DFT results

| Crystal | Case | Theory | Remark | Result |
|---|---|---|---|---|
| isolated Ga adatom on Ag(111) | - | transition-state theory on PBEsol with r2SCAN+rVV10's prefactor | the same calculation in r2SCAN+rVV10 missed its lab check on barriers; only a scale, as the barrier is under 3 kT | hopping rate per path in the easiest direction at 25 °C 1.1e+11 s⁻¹; hopping rate per path in the easiest direction at 100 °C 1.8e+11 s⁻¹; hopping rate per path in the easiest direction at 250 °C 3.2e+11 s⁻¹; hopping rate per path in the easiest direction at 400 °C 4.4e+11 s⁻¹ |
| aqueous oxidation of the Si-H bond of SiH2(NH2)-H (a cluster model of hydrogen-rich nitride or polysilazane) by peracetic acid | multistep oxidation in 1 M etchant with 3 extra explicit solvent waters | ωB97M-V/SMD//B3LYP-D4 | this method missed its lab check; no saddle was found, so a constrained structure stands in for it | Eel(TS1, Si-O formation) − Eel(separated reactants) -8.0 kJ mol⁻¹ |
| hydroxylated hexagonal La2O3(0001), with 10.0 OH per nm² | Al atom (in C2H5Al; bonded to C, and to 3 O of the surface) of the adsorbed product of the step O-H* + O-AlEt2* → (O)2AlEt* + C2H6 (earlier: AlEt3 monomer binds at O-H and loses Et as C2H6), coverage 0.83 per nm² | r2SCAN ΔSCF on r2SCAN+rVV10 geometries | not checked against measurements; one of several forms of this termination; the surface is metastable, as it has a lower form; the product may have lower forms; a little less sure, as it converged slowly | Al 2p3/2 core-electron binding energy shift (ΔCEBE) from Al attached to 3 C in gaseous Al(C2H5)3 -2.78 eV; final-state (screening) part of the Al 2p3/2 shift (relative to Al bonded to 3 C in gaseous AlEt3) -1.06 eV |
| GaN (P63mc) with Cl on 2.78% of the N sites (1.2×10²¹ cm⁻³) | periodic array of neutral dopants, at the undoped r2SCAN lattice, no spin-orbit coupling | LAK on r2SCAN geometries | not checked against measurements | doped-to-undoped band velocity ratio at the Fermi surface, corrected for supercell band folding 0.93; unfolded spectral weight at the Fermi level 80 %; Cl character of the band at the Fermi surface 0.7 %; host band weight on the substitution site before doping (at the Fermi surface) 1.7 % |
| H2 adsorbed on the (10-15) surface of Ru precovered with 1.8 chd per nm² | 1.69 nm² cell, chd: 1,3-cyclohexadiene | optB88-vdW//rev-vdW-DF2 | the same calculation in rev-vdW-DF2 missed its lab check on clean surfaces; an adsorbed state may be short-lived; it may split as it lands | adsorption energy E_ads (negative = bound) -0.48 eV |
| amorphous In-Ga-Zn oxide (In:Ga:Zn = 2:3:1) | Ga atom (with a share of the trapped electrons; neighbours O at 1.88, 1.89, 2.12 and 2.14 Å; nearest metal In at 2.71 Å; 1.95 Å from the defect) at an O vacancy (charge 0; the missing O was bonded to 2 In and 2 Ga; nearest metals In at 1.9 Å, Ga at 1.9 Å, Ga at 2.4 Å, In at 2.4 Å and In at 3.6 Å) | r²SCAN | such values missed their lab check; a learned potential made the glass | nuclear quadrupole coupling constant C_Q of ⁷¹Ga -18.9 MHz; EFG asymmetry parameter η 0.69 |
| Mg/Hf co-doped zinc-blende Al0.75Sc0.25N (2.08% Mg and 2.08% Hf, as fractions of cation sites) | fully relaxed, single Al34Sc12HfMgN48 SQS | r2SCAN+rVV10 | not checked against measurements | unit-cell edge length a 4.508 Å |
| SiO2 on Si(110) | Si atom (bonded to 1 H at 1.70 Å and 4 Si at 2.34 to 2.52 Å; bonded to the added H; 7.0 Å into the Si from the interface) at interstitial H (charge -1; 8.4 Å into the Si from the interface) in a stack | PBEsol ΔSCF on HSE06 geometries | atoms' shifts narrowly missed their lab check; one small model of the interface; the frozen core made Si's shifts 12% too large in test molecules | Si 2p core-level shift relative to the same atom in the defect-free structure -0.43 eV; ΔEB^initial(Si 2p) vs. the same atom without the defect -0.45 eV; Si 2p ΔBE, final-state part (with defect minus without, same atom) 0.02 eV |
| unmodified TiC (100) surface | ordered monolayer of the thiol C4H10S (R-SH → RS* + ½ H2, R = butyl), grafting density 3.57 molecules/nm², 1 per simulation cell | r2SCAN+rVV10 on rev-vdW-DF2 geometries | not checked against measurements | energy change per molecule on reaction of the gas with the uncoated surface (negative if energy is released) -1.19 eV; work function of the unfunctionalized surface 4.56 eV |
| Co monomer at an A step (square microfacet) on Rh(111) | - | transition-state theory on RPBE with PBEsol's prefactor | the same calculation in r2SCAN+rVV10 missed its lab check on barriers | per-path rate constant for interlayer hopping down the step at 25 °C 110000 s⁻¹; per-path rate constant for interlayer hopping down the step at 100 °C 3.3e+06 s⁻¹; per-path rate constant for interlayer hopping down the step at 250 °C 1.7e+08 s⁻¹; per-path rate constant for interlayer hopping down the step at 400 °C 1.5e+09 s⁻¹ |
| near-interface O vacancy in GeO2/Ge(001) | d = 0.9 Å from interface 2 into a-GeO2, local coordination 2 × Ge | HSE | one site in one model; one charge is only metastable; this method missed its lab check | optical (vertical) transition level ε_opt(+2→+1) above the valence band edge of Ge 0.48 eV; structural relaxation energy after vertical charging, q = +2 to q = +1 0.59 eV; mass-weighted structural difference between the equilibrium geometries in charge states +2 and +1 9.6 amu^½ Å |
| 3C-SiC | Au substituting for Si (Au_Si), 3C polytype, charge +1, spin 1, about C1 symmetry, nucleus: Si with 4 C at 1.87 to 1.88 Å, 1.87 Å from the atom with the most spin | DD-PBE0 on HSE06 geometries | the ground state is unsure | local spin population from Voronoi analysis 0.009 electrons |
| As2Se3 (amorphous) | reaction As-Se + NH3 → As-NH2 + H-Se of one molecule with one As-Se bond, transition state for attack on a representative 2.41 Å As–Se bond, attacked As coordinated by 3 Se, leaving Se by 2 As at 94° to that bond | r2SCAN+rVV10 | a learned potential made the glass; a higher saddle may lie on the way | net atomic charge on the attacked As (Bader) 0.85 e; AIM charge on the departing selenium atom -0.18 e; net Bader charge on the reacting molecule's N -1.28 e; q_Bader(transferred H) 0.05 e |
| reaction chd* → cyclo[CH2CHCHCHCHCH]* + H* on Ir(111) precovered with 1.9 (MeCp) per nm² | 1.61 nm² cell, chd: 1,3-cyclohexadiene | rev-vdW-DF2 | this method missed its lab check on clean surfaces' barriers; the clean surface's cell may differ in width | change in apparent activation energy relative to the clean surface, both measured from the gas phase 0.56 eV |
| a single Ta adatom on graphene under 3% of biaxial tension | - | transition-state theory on PBEsol with r2SCAN+rVV10's prefactor | the same calculation in r2SCAN+rVV10 missed its lab check on barriers; a closer site of lower spin may have been missed; assumes that the spin changes freely along the path | hopping rate per path in the easiest direction at 25 °C 0.0022 s⁻¹; hopping rate per path in the easiest direction at 100 °C 2.5 s⁻¹; hopping rate per path in the easiest direction at 250 °C 7500 s⁻¹; hopping rate per path in the easiest direction at 400 °C 640000 s⁻¹ |
| amorphous Al3O3N | reaction Al-O + H2 → Al-H + H-O of one molecule with one Al-O bond, at one 1.78 Å bond picked for a low product, with the attacked Al bonded to 4 O and 1 N, and the leaving O to 3 Al at angles of 131° and 134° to the bond | r2SCAN+rVV10 | this method missed its lab check on reaction energies; a learned potential made the glass; other bonds change too; the search is unsure in glasses with a metal; the attacked bond doesn't fully break | free energy change of the reaction at 25 °C with every gaseous species at 1 bar 0.84 eV; free energy change of the reaction at 400 °C with every gaseous species at 1 bar 1.35 eV; free energy change of the reaction at 900 °C with every gaseous species at 1 bar 2.04 eV |